DFT results

| Compound | Theory | Remark | Result |
|---|---|---|---|
| β-Ga0.5Al1.5O3/β-Al1.25In0.25Ga0.5O3 interface on β-Ga0.5Al1.5O3(001) | a dielectric-dependent hybrid + spin-orbit coupling | this method failed a lab check: barrier for holes | hole barrier from β-Ga0.5Al1.5O3 into β-Al1.25In0.25Ga0.5O3 -0.195 eV |
| β-Al0.25Ga1.75O3/β-In0.25Ga1.75O3 on β-In0.25Ga1.75O3(010) | a dielectric-dependent hybrid + spin-orbit coupling | this method failed a lab check: barrier for holes | hole barrier from β-Al0.25Ga1.75O3 into β-In0.25Ga1.75O3 0.104 eV |
| Al0.4375Ga0.5625As/MgS0.5625Se0.4375 on Al0.375Ga0.625As(110) | HSE06 + spin-orbit coupling | - | hole barrier from Al0.4375Ga0.5625As into MgS0.5625Se0.4375 2.06 eV; theoretical energy gap of Al0.4375Ga0.5625As 1.91 eV; theoretical energy gap of MgS0.5625Se0.4375 3.89 eV |
| β-Ga1.75In0.25O3/β-Ga1.75Al0.25O3 interface on β-Al0.75In0.25GaO3(−201) | a dielectric-dependent hybrid + spin-orbit coupling | this method failed a lab check: barrier for holes | hole barrier from β-Ga1.75In0.25O3 into β-Ga1.75Al0.25O3 0.159 eV |
| Ge/Zn0.875Mg0.125S0.375Se0.625 interface on Ge(110) | HSE06 + spin-orbit coupling | - | hole barrier from Ge into Zn0.875Mg0.125S0.375Se0.625 1.79 eV; theoretical energy gap of Ge 0.716 eV; theoretical energy gap of Zn0.875Mg0.125S0.375Se0.625 2.56 eV |
| Ga0.25Al0.75N/Ga0.1875Al0.8125N interface on GaN(0001) | HSE06 + spin-orbit coupling | this method failed a lab check: barrier for holes | hole barrier from Ga0.25Al0.75N into Ga0.1875Al0.8125N 0.0246 eV |
| β-AlGaO3/β-Ga2O3 interface on β-Ga2O3(001) | a dielectric-dependent hybrid + spin-orbit coupling | this method failed a lab check: barrier for holes | hole barrier from β-AlGaO3 into β-Ga2O3 -0.140 eV |
| InP/ZnTe interface on InAs0.5P0.5(110) | HSE06 + spin-orbit coupling | - | hole barrier from InP into ZnTe -0.369 eV; theoretical energy gap of InP 1.13 eV; theoretical energy gap of ZnTe 2.02 eV |
| Sr0.5Ca0.5ZrO3/La0.5Y0.5ScO3 on KNbO3(001) | a dielectric-dependent hybrid + spin-orbit coupling | - | hole barrier from Sr0.5Ca0.5ZrO3 into La0.5Y0.5ScO3 -0.575 eV; theoretical energy gap of Sr0.5Ca0.5ZrO3 5.98 eV; theoretical energy gap of La0.5Y0.5ScO3 6.31 eV |
| Zn0.625Mg0.375S0.9375Te0.0625/Ga0.9375Al0.0625As interface on GaAs(110) | HSE06 + spin-orbit coupling | - | hole barrier from Zn0.625Mg0.375S0.9375Te0.0625 into Ga0.9375Al0.0625As -1.39 eV; theoretical energy gap of Zn0.625Mg0.375S0.9375Te0.0625 2.84 eV; theoretical energy gap of Ga0.9375Al0.0625As 1.38 eV |
| KNbO3/SrSnO3 interface on SrSnO3(001) | a dielectric-dependent hybrid + spin-orbit coupling | - | hole barrier from KNbO3 into SrSnO3 0.734 eV; theoretical energy gap of KNbO3 2.80 eV; theoretical energy gap of SrSnO3 4.28 eV |
| In0.8125Ga0.1875As/In0.4375Al0.5625P0.625Sb0.375 on GaAs0.125Sb0.875(001) | HSE06 + spin-orbit coupling | - | hole barrier from In0.8125Ga0.1875As into In0.4375Al0.5625P0.625Sb0.375 -0.0282 eV; theoretical energy gap of In0.8125Ga0.1875As 0.321 eV |
| K0.5Na0.5NbO3/BaSn0.5Ti0.5O3 on SrSnO3(001) | a dielectric-dependent hybrid + spin-orbit coupling | - | hole barrier from K0.5Na0.5NbO3 into BaSn0.5Ti0.5O3 0.363 eV; theoretical energy gap of K0.5Na0.5NbO3 2.87 eV; theoretical energy gap of BaSn0.5Ti0.5O3 4.84 eV |
| GaSb/Cd0.8125Mg0.1875S0.4375Se0.5625 interface on GaSb(110) | HSE06 + spin-orbit coupling | - | hole barrier from GaSb into Cd0.8125Mg0.1875S0.4375Se0.5625 1.79 eV; theoretical energy gap of GaSb 0.593 eV; theoretical energy gap of Cd0.8125Mg0.1875S0.4375Se0.5625 1.81 eV |
| NaTaO3/La0.5Y0.5Al0.75Sc0.25O3 on SrTiO3(001) | a dielectric-dependent hybrid + spin-orbit coupling | - | hole barrier from NaTaO3 into La0.5Y0.5Al0.75Sc0.25O3 -0.137 eV; theoretical energy gap of NaTaO3 4.45 eV; theoretical energy gap of La0.5Y0.5Al0.75Sc0.25O3 6.89 eV |
| SrHfO3/Pb0.5Ba0.5HfO3 interface on BaSnO3(001) | a dielectric-dependent hybrid + spin-orbit coupling | - | hole barrier from SrHfO3 into Pb0.5Ba0.5HfO3 -0.754 eV; theoretical energy gap of SrHfO3 6.39 eV; theoretical energy gap of Pb0.5Ba0.5HfO3 4.76 eV |
| Sr0.5Ba0.5ZrO3/SrZrO3 interface on Ba0.5Sr0.5HfO3(001) | a dielectric-dependent hybrid + spin-orbit coupling | - | hole barrier from Sr0.5Ba0.5ZrO3 into SrZrO3 0.0854 eV; theoretical energy gap of Sr0.5Ba0.5ZrO3 5.49 eV; theoretical energy gap of SrZrO3 5.91 eV |
| ZnO/Mg0.375Cd0.0625Zn0.5625O interface on ZnO(0001) | HSE06 + spin-orbit coupling | this method failed a lab check: barrier for holes | hole barrier from ZnO into Mg0.375Cd0.0625Zn0.5625O 0.322 eV |
| β-In0.5Ga1.5O3/β-Al0.25In0.5Ga1.25O3 on β-In0.5Ga1.5O3(−201) | a dielectric-dependent hybrid + spin-orbit coupling | this method failed a lab check: barrier for holes | hole barrier from β-In0.5Ga1.5O3 into β-Al0.25In0.5Ga1.25O3 -0.0587 eV |
| β-Ga1.75Al0.25O3/β-Al1.25In0.5Ga0.25O3 interface on β-Ga2O3(−201) | a dielectric-dependent hybrid + spin-orbit coupling | this method failed a lab check: barrier for holes | hole barrier from β-Ga1.75Al0.25O3 into β-Al1.25In0.5Ga0.25O3 -0.120 eV |
| Hg0.25Mg0.75S0.375Se0.3125Te0.3125/In0.1875Al0.8125As0.375Sb0.625 interface on GaSb(110) | HSE06 + spin-orbit coupling | - | hole barrier from Hg0.25Mg0.75S0.375Se0.3125Te0.3125 into In0.1875Al0.8125As0.375Sb0.625 -1.23 eV; theoretical energy gap of Hg0.25Mg0.75S0.375Se0.3125Te0.3125 1.86 eV; theoretical energy gap of In0.1875Al0.8125As0.375Sb0.625 1.45 eV |
| MgS/GaAs interface on GaAs(110) | HSE06 + spin-orbit coupling | - | hole barrier from MgS into GaAs -2.70 eV; theoretical energy gap of MgS 4.53 eV; theoretical energy gap of GaAs 1.30 eV |
| LaLu0.25Sc0.75O3/KNbO3 interface on KNbO3(001) | a dielectric-dependent hybrid + spin-orbit coupling | - | hole barrier from LaLu0.25Sc0.75O3 into KNbO3 0.236 eV; theoretical energy gap of LaLu0.25Sc0.75O3 6.03 eV; theoretical energy gap of KNbO3 2.89 eV |
| In0.1875Al0.625Ga0.1875N/GaN interface on GaN(0001) | HSE06 + spin-orbit coupling | this method failed a lab check: barrier for holes | hole barrier from In0.1875Al0.625Ga0.1875N into GaN -0.267 eV |